Simulation summary

## Al1 Cd1 Ga1 Se4 (No. 82)
a calculation of effective masses (r2SCAN on HSE06's structure, without spin-orbit coupling) results
absolute CBM offset between spin channels: 0.00 eV
splitting between the lowest and next conduction bands at the conduction band minimum: 1.48 eV
smallest energy separation to the next band among states near the valence band maximum: 0.00 eV
effective hole mass m_h* along the direction of smallest mass: 1.10 m₀
largest principal effective mass of holes: 1.53 m₀
energy separation between the VBM and the opposite-spin valence band edge: 0.00 eV

## alumotantite (aluminum orthotantalate)
HSE06 results
calculated smallest valence-to-conduction band separation at the same k-point: 5.03 eV

## Y4Cu3Sb8 (I-42m), no spin
r2SCAN+rVV10 results
cell volume per atom: 23.7 Å^3/atom

## Cs3 F8 V1 (No. 186)
r2SCAN+U results
hydrostatic charge constant (d_h): 1.6 pC/N
lowest eigenvalue of the piezoelectric strain tensor d_3jk (field along polar axis 3): -4.2 pC/N
largest shear piezoelectric strain constant: 12.9 pC/N
maximum thickness-shear mode (TSM) coupling k²: 3.0 %

## Ti2GaC MAX phase
r2SCAN results
smallest principal value of the phonon-limited resistivity tensor at 300 K: 10.80 μΩ-cm

## orthorhombic silicon(IV) sulfide
HSE06 results
calculated band gap E_g: 3.84 eV

## Bi3 Mo2 O12 Sb1 (No. 1)
r2SCAN, without spin-orbit coupling, averaged at 300 K, over all directions results
mean hole effective mass m_h*: 3.96 m₀

## In3 Ru1 (No. 136), temperature: 300, mass of: Ru, mass: 238.0
Boltzmann equation in the hybrid HSE06, with Ru's mass set to 238 results
proportion of lattice thermal conductivity due to interband phonon tunnelling at 300 K (Boltzmann transport, HSE06, modified mass for one element): 4.67 %
Γ_4ph/Γ_total of heat-carrying modes (300 K, BTE, HSE06, modified mass for one element): 4.1 %
MFP above which phonons carry half of the heat at 300 K (HSE06 Boltzmann transport, mass of one element altered): 54.0 nm
a-axis phonon thermal conductivity κ_ph at T = 300 K from HSE06 Boltzmann transport with one element's mass artificially changed: 3.95 W/m-K
lattice thermal conductivity along the b axis at 300 K from the Boltzmann transport equation in HSE06 with the atomic mass of one element changed: 3.95 W/m-K
κ_lat,c (300 K, BTE, HSE06, mass substitution on one element): 3.16 W/m-K

## BaMg2P2 (P-3m1)
AMSET without the carriers' screening of phonons (r2SCAN's bands fitted to HSE06's, with spin-orbit coupling) results
AMSET electron drift mobility at T = 600 K: 22 cm²/(V s)
peak n-type thermoelectric power factor S²σ at 600 K from AMSET: 16.0 μW/(cm K²)
thermoelectric power from AMSET for 10¹⁹ electrons/cm³ at 600 K: -404 μV K⁻¹
maximum n-type thermoelectric figure of merit at 600 K for an assumed κ_L: 0.61
electron mobility μ_e at 600 K along the second-highest-mobility axis (AMSET): 30 cm²/(V s)
Fröhlich scattering rate for electrons in the pristine material at 600 K: 176.5 per ps

## c-boron monoarsenide
HSEsol results
magnetic moment per atom: 0.00 μ_B/atom

## Bi1 In3 Te2 (No. 164), (10-12) facet
r2SCAN+rVV10 results
remark: perhaps lowered by a distortion
surface formation energy: 0.58 J m⁻²

## CuInSeS (I212121)
r2SCAN+rVV10 results
magnetic moment per atom: 0.00 μ_B/atom

## Ag1 In5 S8 (No. 216)
AMSET without the carriers' screening of phonons (r2SCAN's bands fitted to HSE06's, with spin-orbit coupling) results
fraction of hole scattering due to polar phonons in the pure crystal at 900 K: 89 %
thermoelectric power factor (PF) anisotropy ratio, best/worst axis, with hole doping optimized for the best axis (AMSET, T = 900 K): 1.0
(S²σ)_max for hole doping along the highest-PF axis (AMSET, T = 900 K): 9.7 μW/(cm K²)
p-type conductivity at p = 10¹⁹ cm⁻³ and 900 K (AMSET): 2 S/cm
AMSET-calculated mobility at 900 K for a hole concentration of 10¹⁹ cm⁻³: 1 cm²/(V s)

## O9 P2 Sr2 V1 (No. 9)
r2SCAN+U results
remark: the magnetic order is undecided
magnetic moment per atom: 0.07 μ_B/atom

## BeCdGe2P4 (I-4)
strained cells' levels (r2SCAN, without spin-orbit coupling) results
CBM deformation potential E_def: 2.5 eV

## LaIrPdGe2 (P4/nmm)
r2SCAN results
relative spread of the superconducting gap Δ_k across the Fermi surface in r2SCAN: 37 %
ξ_clean (r²SCAN): 157 nm
λ_L (clean limit, r2SCAN): 59 nm
r2SCAN-calculated λ × mean-squared phonon energy: 115 meV²
ω_log (r2SCAN): 9.5 meV

## Ba1 Pt2 (No. 227), (111) facet
r2SCAN results
surface formation energy: 0.90 J m⁻²

## Be1 Ca1 O2 (No. 152), (11-21) facet
r2SCAN results
surface formation energy: 1.43 J m⁻²

## TbFe6Sn6 (Cmcm)
r2SCAN results
mass per unit volume: 8.80 g/cm³
ΔE vs. competing phases: 70 meV per atom
total DOS at the Fermi energy: 0.36 per eV per atom

## scheelite-type sodium technetate(VII)
DD-r2SCANH with spin-orbit coupling results
E_g^dir − E_g (DD-r2SCANH): 0.00 eV

## Ca2 Pt8 Si1 (No. 38), (131) facet
r2SCAN results
surface formation energy: 1.57 J m⁻²

## In1 Mo2 N1 (No. 194)
r2SCAN results
v_F (rms): 4.12 10⁵ m/s
plasma frequency for light polarized along a: 3.89 eV
Drude plasma frequency for E ∥ b: 3.89 eV
intraband plasma frequency for c-axis polarisation: 4.17 eV

## Ba2VN3 (Cmce)
Boltzmann equation in r2SCAN results
proportion of κ_L due to wave-like phonon tunnelling at 300 K (Boltzmann equation, r2SCAN): 13.49 %
lattice thermal conductivity anisotropy ratio κ_max/κ_min at 300 K (BTE, r2SCAN): 2.12
lowest directional κ_L at 300 K (r2SCAN, phonon BTE): 1.39 W/m-K
mean relative phonon linewidth at 300 K (BTE, r2SCAN): 2.98 %
r2SCAN direction-averaged lattice thermal conductivity κ_L at 300 K: 2.05 W/m-K

## Sr2PdHg (Fm-3m)
r2SCAN+rVV10 results
formation energy per atom: -0.51 eV/atom

## defect chalcopyrite cadmium gallium telluride
HSE06 results
calculated smallest valence-to-conduction band separation at the same k-point: 2.02 eV

## Cu1 Sb3 Zr2 (No. 115), compare: mixture
LDA against the same mixture relaxed again results
LDA energy relative to the mixture of competing phases: 72 meV per atom

## La4 Sn1 Te3 (No. 139)
r2SCAN results
compression modulus: 55 GPa

## Hg4 Se1 Te3 (No. 115)
r2SCAN+rVV10 results
visible light transmittance of a film 10 nm thick: 39 %
−Re(ε)/Im(ε) at a wavelength of 633 nm: 0.00
reflectivity at 633 nm: 39 %
reflectance contrast between polarisations at 633 nm: 2 points
color coordinate difference a* − b*: -3.5

## Tl2TiO3 (Pnma)
Boltzmann equation in the hybrid HSE06 results
wave-like tunneling fraction of κ_L at 300 K from the Boltzmann transport equation with HSE06: 28.33 %
HSE06 Boltzmann-transport lattice thermal conductivity anisotropy (highest/lowest direction) at 300 K: 2.03
κ_L along the lowest-κ_L direction (HSE06, 300 K): 0.73 W/m-K
HSE06-BTE average phonon linewidth normalized by frequency at 300 K: 7.57 %
mean phonon thermal conductivity at 300 K from Boltzmann transport with the HSE06 hybrid functional: 0.99 W/m-K

## Ga1 Ge1 O3 (No. 162), temperature: 600
HSE06 results
lattice thermal conductivity along the c axis at 600 K (BTE, HSE06): 8.80 W/m-K

## BaZnO2 (barium zinc oxide) (No. 152)
HSEsol results
magnetic moment per atom: 0.00 μ_B/atom

## Mg3 O4 Zn1 (No. 221), (210) facet
r2SCAN results
surface formation energy: 1.68 J m⁻²